We ran DFT (PBEsol) on CrN$_6$NbTi$_4$ (P$\bar{3}$m1, No. 164) and found that its mean atomic volume is 9 Å3/atom.